First-principles data

bare SnO2(110) in the rutile structure, ordered monolayer of the phosphonic acid C10H6F17O3P (R-PO(OH)2 → RPO3H* + H*, R = 1H,1H,2H,2H-perfluorodecyl, H* on a surface anion), 1.86 molecules/nm², 2 per cell / r²SCAN+rVV10 on rev-vdW-DF2 geometries (remark: this kind of calculation missed its lab check; sensitive to the slab's thickness; such changes were mostly too negative; protons moved, so the layer isn't quite the equation's product) / vacuum level shift ΔE_vac on coating, excluding band bending -0.05 eV
bare ZnO(10-10) in the wurtzite structure, ordered monolayer of the carboxylic acid C12H25NO2 (R-COOH → RCOO* + H*, R = 11-aminoundecyl, H* on a surface anion), 2.98 molecules/nm², 1 per cell / BEEF-vdW on rev-vdW-DF2 geometries (remark: this kind of calculation missed its lab check; such changes were mostly too negative) / vacuum level shift ΔE_vac on coating, excluding band bending -0.39 eV
clean Al(111) single-crystal surface, ordered monolayer of the thiol C7H8S (R-SH → RS* + ½ H2, R = benzyl), 4.84 molecules/nm², 2 per cell / optB88-vdW on rev-vdW-DF2 geometries (remark: this kind of calculation missed its lab check; such changes were mostly too negative; noisy by about 0.05 eV; a thicker slab binds a little more weakly) / WF shift vs. uncoated substrate -0.70 eV
bare NiAl(110) surface, ordered monolayer of the thiol C12H23F3S (R-SH → RS* + ½ H2, R = 12,12,12-trifluorododecyl), 2.89 molecules/nm², 1 per cell / BEEF-vdW on rev-vdW-DF2 geometries (remark: this kind of calculation missed its lab check; such changes were mostly too negative) / WF shift vs. uncoated substrate -0.12 eV
bare anatase TiO2(101), ordered monolayer of the sulfonic acid C10H5F17O3S (R-SO3H → RSO3* + H*, R = 1H,1H,2H,2H-perfluorodecyl, H* on a surface anion), 2.07 molecules per nm², 2 per cell / BEEF-vdW on rev-vdW-DF2 geometries (remark: this kind of calculation missed its lab check; such changes were mostly too negative) / vacuum level shift ΔE_vac on coating, excluding band bending 0.25 eV
bare monoclinic WO3(001), ordered monolayer of the carboxylic acid C12H22O2 (R-COOH → RCOO* + H*, R = undec-10-enyl, H* on a surface anion), 3.69 molecules per nm², 2 per cell / BEEF-vdW on rev-vdW-DF2 geometries (remark: this kind of calculation missed its lab check; such changes were mostly too negative; protons moved, so the layer isn't quite the equation's product) / vacuum level shift ΔE_vac on coating, excluding band bending -1.52 eV
clean Ta(110) single-crystal surface, ordered monolayer of the thiol C6H5F9S (R-SH → RS* + ½ H2, R = 1H,1H,2H,2H-perfluorohexyl), 3.26 molecules/nm², 1 per cell / optB88-vdW on rev-vdW-DF2 geometries (remark: this kind of calculation missed its lab check; such changes were mostly too negative; noisy by about 0.05 eV) / WF shift vs. uncoated substrate -0.04 eV
bare RuAl(110) surface, ordered monolayer of the amine C4H11N (R-NH2 → RNH2*, R = butyl), 3.99 molecules/nm², 1 per cell / r²SCAN+rVV10 on rev-vdW-DF2 geometries (remark: this kind of calculation missed its lab check; r2SCAN+rVV10's magnetism here may be an artefact; such changes were mostly too negative) / WF shift vs. uncoated substrate -2.67 eV